MgInGaS₄ [I4̄]; r2SCAN+rVV10; net magnetic moment μ: 0.00 Bohr magnetons per atom
Ga₂₇As₂₆N [F4̄3m]; HSE06; net magnetic moment μ: 0.00 Bohr magnetons per atom
CaMg2Bi2 [P-3m1]; r²SCAN; net magnetic moment μ: 0.00 Bohr magnetons per atom
CdAsP [I2₁2₁2₁]; HSEsol; net magnetic moment μ: 0.00 Bohr magnetons per atom
Ba₃CdGa [Cmcm]; r2SCAN+rVV10; net magnetic moment μ: 0.00 Bohr magnetons per atom
In₆IrO₁₂ [R3̄]; r2SCAN+rVV10; net magnetic moment μ: 0.00 Bohr magnetons per atom
GaAlO₃ [Pna2₁]; r²SCAN; net magnetic moment μ: 0.00 Bohr magnetons per atom
Sr₂₄Hf₃TcO₃₂ [Pm3̄m]; HSEsol (remark: the magnetic order is undecided); net magnetic moment μ: 0.05 Bohr magnetons per atom
Hf₆RuSb₂ [P6̄2m]; r²SCAN; net magnetic moment μ: 0.00 Bohr magnetons per atom
SiSe₁₅O₃₂ [Cm]; HSE06+D3; net magnetic moment μ: 0.00 Bohr magnetons per atom
MgHgCd₂S₄ [I4̄2m]; HSE06; net magnetic moment μ: 0.00 Bohr magnetons per atom
Li₂CaHfF₈ [I4̄]; r²SCAN; net magnetic moment μ: 0.00 Bohr magnetons per atom
CrICl₂ [C2/m]; r2SCAN+U+rVV10; net magnetic moment μ: 0.00 Bohr magnetons per atom
HfNb₃C₄ [R3̄m]; r²SCAN; net magnetic moment μ: 0.00 Bohr magnetons per atom
HfTi₂N₄ [Cmcm]; r2SCANh; net magnetic moment μ: 0.00 Bohr magnetons per atom
MnP-type NiSi [Pnma]; LDA; net magnetic moment μ: 0.00 Bohr magnetons per atom
LaOs₄Ge₆ [I4̄2m]; r²SCAN; net magnetic moment μ: 0.00 Bohr magnetons per atom
Ni3Ir7 [C2/m]; r²SCAN; net magnetic moment μ: 0.49 Bohr magnetons per atom
Ruddlesden–Popper NaNdTiO₄ [P4/nmm]; r²SCAN (remark: 4f moments left out); net magnetic moment μ: 0.00 Bohr magnetons per atom
NaBa₈Ag₇Te₈F₈ [I4̄m2]; r2SCAN+rVV10; net magnetic moment μ: 0.00 Bohr magnetons per atom
Mn6Fe7 [C2/m]; r²SCAN; net magnetic moment μ: 1.67 Bohr magnetons per atom
MnPd₅Ge [P4/mmm]; r²SCAN; net magnetic moment μ: 0.00 Bohr magnetons per atom
Rb₁₆Li₇AgAl₈H₄₈ [C2/m]; r2SCANh; net magnetic moment μ: 0.00 Bohr magnetons per atom
Ag16BiGa7Al8Se32 [I-4]; HSEsol; net magnetic moment μ: 0.00 Bohr magnetons per atom
CuCdGaS₃ [Cm]; r2SCAN+rVV10; net magnetic moment μ: 0.00 Bohr magnetons per atom
Zn4O(AsO4)2 [P21/c]; r2SCAN+rVV10; net magnetic moment μ: 0.00 Bohr magnetons per atom
Hf₄AlAs [I422]; r²SCAN; net magnetic moment μ: 0.00 Bohr magnetons per atom
antiperovskite Co₃AlC; r²SCAN; net magnetic moment μ: 0.57 Bohr magnetons per atom
AlB2-type manganese diboride [P6/mmm]; r²SCAN; net magnetic moment μ: 0.00 Bohr magnetons per atom; vs lab value: saturation moment per atom 0.0633 μB (AlB2 type)
alpha-strontium metatantalate; r²SCAN; net magnetic moment μ: 0.00 Bohr magnetons per atom
CsGaP [P2₁/c]; r2SCAN+rVV10; net magnetic moment μ: 0.00 Bohr magnetons per atom
Zr₃GaO [Cmcm]; LDA; net magnetic moment μ: 0.00 Bohr magnetons per atom